Simulation summary

## silanol-terminated SiO2 (α-cristobalite, (101) face) with 4.9 single ≡Si–OH sites per nm², C atom (in C8H24N4O3Ta; bonded to 2 H, N and O) of the adsorbed product of the step O-Ta(NMe2)4* + O3 → O-Ta(NMe2)3(NMeCH2-OOOH)* (earlier: Ta(NMe2)5 binds at O-H and loses NMe2 as HNMe2), coverage = 0.61/nm2
r2SCAN on r2SCAN+rVV10 geometries results
remark: the product may have lower forms
ground-state q_Bader(C): 0.79 e
Bader atomic charge q(C) in the core-hole final state, hole charge counted: -0.32 e
adsorbate's uptake of Bader electrons in response to core ionisation (overstates the charge transfer): 0.08

## bare AlN(10-10), ordered monolayer of the carboxylic acid C13H23F3O2 (R-COOH → RCOO* + H*, R = 12,12,12-trifluorododecyl, H* on a surface anion), 4.32 molecules per nm², 2 per cell
rev-vdW-DF2 results
remark: not checked against measurements
grafting energy per molecule from the vapour onto the ungrafted surface (favourable when negative): -4.87 eV
monolayer formation energy per unit area from the uncoated surface and the gas (negative if favourable): -21.0 eV/nm²

## near-interface V_Ge for HfO2/SiO2 on Si0.5Ge0.5(001) with the in-plane lattice constant of Si, 1.7 Å deep in Si0.5Ge0.5, measured from interface 1 (upper (001) face of Si0.5Ge0.5 against SiO2), 4 Si neighbours
hybrid DFT (HSE06) results
remark: one site in one model; one charge is only metastable; the defect moves or rebonds away from this site; includes a wider rearrangement of the stack; not converged with the cell's size; this method missed its lab check
energy of the +1/0 transition level relative to the valence-band edge of Si0.5Ge0.5: -0.47 eV
trap level (+1/0) below E_C of Si0.5Ge0.5: 1.21 eV
+1/0 trap level above the valence band edge of amorphous SiO2: 4.02 eV
E_c − E(+1/0), amorphous SiO2: 3.45 eV
+1/0 trap level above the valence band edge of amorphous HfO2: 3.24 eV
E_c − E(+1/0), amorphous HfO2: 2.31 eV

## hydroxylated α-Al2O3(0001) with 15.3 bridging OH per nm², reaction O-H* + (O)2Zr(NEtMe)2* → (O)3Zr(NEtMe)* + HNEtMe (later ligand exchange; following O-H* + Zr(NEtMe)4 → O-Zr(NEtMe)3* + HNEtMe and then O-H* + O-Zr(NEtMe)3* → (O)2Zr(NEtMe)2* + HNEtMe; the grafted Zr is bonded to two O and one OH of the surface), cell area 1.37 nm²
HSE06-D3(BJ)//r2SCAN+rVV10 results
remark: r2SCAN+rVV10 missed its lab check on barriers
E_a: 0.11 eV
E(TS) − E(adsorbed products): 0.75 eV
overall energy barrier including desorption (largest rise from any state to a subsequent one): 0.81 eV

## HfN (hafnium(III) nitride) (space group Fm-3m, No. 225), vacancy-mediated beryllium diffusion, substituting for N, as a complex with a vacant N site
DFT (r2SCAN) results
Q_Bader(Be), lowest-energy state: -1.05 e
magnetic moment of the beryllium atom in the minimum-energy configuration: 0 Bohr magnetons
ground-state relaxation volume: 6.2 Å³
minimum Be-Hf distance in the ground state: 2.28 angstrom

## c-boron monophosphide, iridium at the boron position (IrB)
DD-RSH-CAM results
remark: unreliable, as a larger cell changes the relaxation energy greatly
E_rel (e⁻ capture at q = +1): 0.30 eV
mean phonon energy E_ph for capture of an electron by the +1 charge state: 39 meV

## aqueous Si-O scission with H3PO4 as the etching species (Si(OH)3-OSi(OH)3 cluster for SiO2), 3 additional explicit H₂O, etchant at 1 mol L⁻¹, alternative pathway (associative) rather than the lowest found
PBE0-D3(BJ)/SMD//B3LYP-D4 results
remark: this method missed its lab check
activation free energy at 25 °C (largest rise from the reactants or any earlier minimum): 76.1 kJ mol⁻¹

## amorphous In-Ga-Zn oxide (In:Ga:Zn = 2:3:1), O atom (bonded to 2 In, 1 Ga and 1 Zn; 2.98 Å from the defect) at an O vacancy holding one H (charge -1; as H on metal; the missing O was bonded to 2 In, 1 Ga and 1 Zn; nearest metals In at 2.1 Å, Zn at 2.1 Å, Ga at 2.3 Å, In at 2.9 Å and Ga at 3.4 Å)
DFT (r2SCAN) results
remark: not checked against measurements; a learned potential made the glass; it may ionize in a larger cell; metals trap two of the electrons, and in HSE06 such forms are almost never as stable as charge +1; without the cell's charged background, about 0.2 eV higher per unit of positive charge; with the core hole its sign may differ
initial-state chemical shift of the O 1s binding energy from its mean in the defect-free film: -0.09 eV
O 1s binding energy shift in the initial-state approximation, relative to the same atom without the defect: -0.28 eV

## NH3-aided aqueous reaction of water with the SiO2 model cluster Si(OSiH3)(OH)F-OSiH3 that breaks the Si–O bond, explicit solvation by 3 further H2O, 1 mol dm⁻³ etchant, by an associative mechanism
PBE0-D3(BJ)/SMD//B3LYP-D4 results
remark: this method missed its lab check
activation free energy at 25 °C (largest rise from the reactants or any earlier minimum): 50.2 kJ mol⁻¹
log₁₀(k_TST/s⁻¹) per bond (25 °C, [etchant] = 1 M): 4.0

## Ni2Si (dinickel silicide) (space group Pnma, No. 62), freestanding 1.05 nm (001) film, 18 atomic planes, both surfaces ending in Ni 0.64 Å above the adjacent Si plane as cut
RPBE on rescaled r2SCAN geometries results
density of states at the Fermi level: 0.494 states/(eV atom)

## reaction Zr(cyclo[C(CH2)CHCHCHCH])(CH3O)(MeCp)(CH3)* → Zr(CH3O)(MeCp)(CH3)* + cyclo[C(CH2)CHCHCHCH]* on Si-terminated ZrSi2(021) (axes c < a < b)
harmonic transition-state theory on rev-vdW-DF2 results
remark: this method missed its lab check on barriers
decadic logarithm of the forward rate coefficient in s⁻¹ at 200 °C: -1.4
decadic logarithm of the forward rate coefficient in s⁻¹ at 300 °C: 1.1
decadic logarithm of the forward rate coefficient in s⁻¹ at 400 °C: 2.8
log10 of the reverse rate coefficient in s⁻¹ per surface site at 300 °C, for unit coverages of the reacting species: -7.7

## the reactant complex of the gas-phase ligand exchange SnCl2 + Si(CH3)3(N(CH3)2) → Sn(N(CH3)2)Cl + SiCl(CH3)3, singlet
r2SCAN-D4//ωB97X-D3(BJ) results
remark: not checked against measurements
H_rel (298 K, separated reactants as zero): -96.2 kJ mol⁻¹

## β-Si3N4(0001) with 6.0 Cl and 6.0 NH per nm², recoil ejection of SiCl from the surface, kick along the outward normal to the group SiCl as a whole, which has 3 Si-N bonds to the surface and whose Si lies 1.80 Å below the highest atom, 1.50 nm² cell at 0 K, one trajectory after a recoil of 33.22 eV
r2SCAN molecular dynamics results
potential energy change ΔV at 43.42 fs along the trajectory: 15.00 eV
potential energy change ΔV at 50.99 fs along the trajectory: 16.43 eV
potential energy change ΔV at 58.83 fs along the trajectory: 17.49 eV
potential energy change ΔV at 101.38 fs along the trajectory: 17.84 eV
potential energy change ΔV at 119.38 fs along the trajectory: 17.89 eV

## Ta2Si (ditantalum silicide) (space group I4/mcm, No. 140), unsupported Ø 0.84 nm nanowire with [110] axial orientation, made, 30 atoms per unit cell, composition Ta20Si10, T = 300 K, transport along the wire axis
RPBE on rescaled r2SCAN geometries results
remark: not checked against measurements; partly reconstructed from the ideal cut
ballistic conductance at -0.2 eV relative to the Fermi level: 1.76 G₀
ballistic conductance at -0.1 eV relative to the Fermi level: 1.57 G₀
ballistic conductance at +0.1 eV relative to the Fermi level: 2.18 G₀
ballistic conductance at +0.2 eV relative to the Fermi level: 2.00 G₀

## uncoated θ-TaN(0001) whose outermost layer is Ta, ordered monolayer of the carboxylic acid C9H18O2 (R-COOH → RCOO* + ½ H2, R = octyl)
optB88-vdW on rev-vdW-DF2 geometries results
remark: not checked against measurements; the uncoated surface has a lower, rebuilt form; a small difference, which magnifies errors; at one density or more, a carboxylate has bent over, and binds through its carbon too
reaction energy per additional molecule as coverage goes from 3.84 to 4.48 nm⁻² (negative if favourable): -3.5 eV
reaction energy per additional molecule as coverage goes from 4.48 to 5.38 nm⁻² (negative if favourable): -2.3 eV

## non-crystalline Ga-Zn oxide of metal composition Ga:Zn = 5:1, Ga atom (bonded to 4 O; to 5 O without the defect; 1.82 Å from the defect) at an O vacancy (charge +2; the missing O was bonded to 3 Ga; nearest metals Ga at 1.8 Å, Ga at 2.4 Å, Ga at 2.6 Å, Ga at 2.9 Å and Ga at 3.3 Å)
DFT (r2SCAN) results
remark: such values missed their lab check; a learned potential made the glass; includes a lasting rearrangement of the glass; the sign means little, as η is near 1
⁷¹Ga NMR quadrupolar coupling parameter C_Q: 10.7 MHz
asymmetry η_Q of the quadrupole coupling tensor: 0.92

## free-standing Hf0.5Zr0.5O2 slab (parent phase: antipolar orthorhombic Pbca, orientation: (211), cation layers: 5), orientation given for a 10.0 Å × 5.2 Å × 5.1 Å cell, alternating hafnium and zirconium planes, biaxial strain ε = +1.5%, bare surfaces
r2SCAN+rVV10 results
remark: not checked against measurements; it may have no barrier to the lower form; only metastable
cation layer 1 effective coordination number (layers numbered from the higher-vacuum-level side): 5.6
cation layer 2 effective coordination number (layers numbered from the higher-vacuum-level side): 6.8
cation layer 3 effective coordination number (layers numbered from the higher-vacuum-level side): 6.8
cation layer 4 effective coordination number (layers numbered from the higher-vacuum-level side): 6.8
cation layer 5 effective coordination number (layers numbered from the higher-vacuum-level side): 5.6

## a regular Ga-O bond near the interface of amorphous SiO2 on β-Ga2O3(-201), 0.0 Å into the β-Ga2O3 from interface 1, total charge 0, reaction: Ga-O + HF → Ga-F + H-O
HISS + transition-state theory with a kT/h prefactor results
remark: one path at one site in one model; a route with other bond changes is lower; may include a change elsewhere in the stack; not checked against measurements
log10(k_f/s⁻¹) with zero-point energy correction at 125 °C: -3.9
log10(k_f/s⁻¹) with zero-point energy correction at 400 °C: 3.2
log10 k_r (s⁻¹, ZPE-corrected, T = 125 °C): -2.5
log10 k_r (s⁻¹, ZPE-corrected, T = 400 °C): 4.0

## Si3N4 on polar Al0.25Ga0.75N surfaces, Al atom (bonded to 4 N at 1.87 to 1.93 Å; 2.0 Å from the defect's centre; 3.1 Å into the Al0.25Ga0.75N from the interface at the N face (000-1) of Al0.25Ga0.75N) at interstitial H (charge +1; 5.1 Å into the Al0.25Ga0.75N from the interface at the N face (000-1) of Al0.25Ga0.75N) in a stack
hybrid DFT (HSE06) results
remark: one small model of the interface
ground-state intrinsic atomic orbital charge q_IAO of Al: 1.06 e

## Si–H oxidation reaction of Si(OH)3-H with the ClO⁻ ion in aqueous solution, multistep oxidation in 1 M etchant with 3 extra explicit solvent waters
ωB97M-V/C-PCM//B3LYP-D4 results
remark: this method missed its lab check; the change with temperature is unreliable; only the oxidant's O transfer was searched, and its Cl transfer may be much faster
log₁₀(k_TST/s⁻¹) per bond (80 °C, [etchant] = 1 M): 1.2

## ScAl (space group Pm-3m, No. 221), freestanding 1.19 nm (110) film, 5-layer slab
DFT (r2SCAN) results
remark: not checked against measurements
energy per atom relative to the bulk crystal at 0 K: 0.278 eV per atom
excess energy normalized by the nominal surface area at 0 K: 1.39 J/m2

## zinc-blende Si0.5Ge0.5 (space group F-43m, No. 216), manganese at the silicon position (MnSi), an ordered alloy, charge +1, spin 1, about Td symmetry, nucleus: Ge with 3 Si at 2.39 Å and 1 Mn at 2.51 Å, 2.51 Å from the atom with the most spin, mean of 4 alike
hybrid DFT (HSE06) results
remark: may be spin-contaminated
N↑ − N↓ in the atom's Voronoi cell: -0.225 electrons
integrated s spin density inside the atomic PAW sphere: -0.014 electrons
p-orbital spin population in the atom's PAW sphere: -0.150 electrons
integrated d spin density inside the atomic PAW sphere: 0.002 electrons

## non-crystalline In-Ga oxide of metal composition In:Ga = 1:1, Ga atom (bonded to 5 O; to 4 O without the defect; 3.98 Å from the defect) at an O vacancy (charge +2; the missing O was bonded to 1 In and 2 Ga; nearest metals In at 2.2 Å, Ga at 2.4 Å, Ga at 2.8 Å, In at 2.9 Å and In at 3.4 Å)
HSE06 on r2SCAN geometries results
remark: such values missed their lab check; a learned potential made the glass; includes a lasting rearrangement of the glass
⁷¹Ga NMR quadrupolar coupling parameter C_Q: -20.0 MHz

## Al3Sc (scandium trialuminide) (space group Pm-3m, No. 221), L1_2, strain applied along the (100) plane normal, no lateral relaxation
DFT (r2SCAN) results
remark: past the first instability in r2SCAN
volumetric strain at a tensile strain of 15%: 15.0 %
volumetric strain at a tensile strain of 18%: 18.0 %
volumetric strain at a tensile strain of 21%: 21.0 %
volumetric strain at a tensile strain of 24%: 24.0 %
volumetric strain at a tensile strain of 27%: 27.0 %
volumetric strain at a tensile strain of 30%: 30.0 %

## clean (110) surface of molybdenum, C atom (bonded to H and 2 C, and to 3 Mo of the surface; one of 2 alike) of intact adsorbed Mo(C6H6)2, coverage = 0.89/nm2
r2SCAN ΔSCF on r2SCAN+rVV10 geometries results
remark: its lab check passed, but had no case like this; partly dissociated, with a bond stretched by over 18%
C 1s binding energy (referenced to the Fermi level, calibrated to one measured line): 284.43 eV

## breaking of the Ge-O bond by HF(aq) in germanium silicate modeled as the cluster GeF3-OSi(OH)3, explicit solvation by 3 further H2O, 1 mol dm⁻³ etchant, by an associative mechanism
r2SCAN-D4/SMD//B3LYP-D4 results
remark: this method missed its lab check; no saddle was found, so a constrained structure stands in for it
ΔG‡(TS1) vs. separated reactants (Ge–O formation, 25 °C): 14.6 kJ mol⁻¹

## a 3-atom Sn cluster on bare Ge(100), with buckled dimers (p(2×2)), lowest form found, unreacted with the surface
DFT-PBEsol results
remark: the same calculation in r2SCAN+rVV10 missed its lab check; the program warned about an electronic state; the flat form isn't level
mean adsorption energy per atom relative to free atoms (positive = exothermic): 3.68 eV

## 2H-WS2:Te (P63/mmc, [Te] = 7.7×10²⁰ cm⁻³, 2.08% of S sites), layered bulk, neutral dopants in a periodic supercell, undoped r2SCAN+rVV10 lattice parameters, without SOC
r2SCAN on r2SCAN+rVV10 geometries results
remark: not checked against measurements
height of the conduction valley at 0.25 of the K-to-H distance above the conduction band minimum in the pristine host: 0.168 eV
shift on doping of the conduction valley located 0.25 of the way from K to H relative to the conduction band minimum: 0.053 eV

## zinc-blende InSb (space group F-43m), Ca on In's site, in the growth that favours it most, with chemical potentials relative to the elements of -2.24 eV for Ca and -0.41 eV for In
r2SCAN+rVV10 with HSE06 band edges results
remark: an unsure finite-size correction; not checked against measurements
defect formation energy of the 0 charge state for E_F at the valence band edge: 1.92 eV
defect formation energy of the -1 charge state for E_F at the valence band edge: 2.00 eV
defect formation energy E^f for a mid-gap Fermi level: 1.82 eV

## non-crystalline Ga-Zn oxide of metal composition Ga:Zn = 1:1, Zn atom (bonded to 4 O; 3.91 Å from the defect) at interstitial H (charge +1; as a hydroxyl; nearest metals Ga at 2.4 Å, Zn at 2.6 Å, Ga at 3.2 Å, Zn at 3.4 Å and Zn at 3.6 Å)
LAK on r2SCAN geometries results
remark: such values missed their lab check; a learned potential made the glass; includes a lasting rearrangement of the glass
⁶⁷Zn C_Q: -20.4 MHz

## rutile GeO2 (space group P42/mnm), Ga on Ge's site next to Ga on Ge's site, charge 0, spin 1, about Cs symmetry, nucleus: O with 1 Ge at 1.93 Å and 2 Ga at 2.04 to 2.06 Å, with the most spin
hybrid DFT (HSE06) results
¹⁷O isotropic hyperfine coupling constant: -26.8 MHz
¹⁷O anisotropic hfi parameter (A∥ − a)/2: -64.9 MHz
¹⁷O NQCC: -12.6 MHz
asymmetry of the EFG tensor: 0.27
N↑ − N↓ in the atom's Voronoi cell: 0.858 electrons
integrated s spin density inside the atomic PAW sphere: 0.013 electrons

## Ge-Ge + 2F complex at a regular bond near the nitrided GeO2/Ge(001) interface, at a depth of 1.1 Å in the Ge from interface 2
hybrid DFT (HSE06) results
remark: one site in one model; not checked against measurements
defect passivation energy with chemical potentials set by F2 molecules (Fermi energy at Ge midgap, negative if exothermic): -5.29 eV
passivation reaction energy (negative if exothermic) from 2 HF, releasing H2 (Fermi level at mid-gap of Ge): 0.52 eV